Task: estimate the N12 result for BaSr2As2 (space group P-3m1, No. 164) (remark: doubtful: the cell and its end members may not have kept one structure).
Answer: excess enthalpy over a mechanical mixture of P-3m1 Sr3As2 and P-3m1 Ba3As2 -17.03 meV atom⁻¹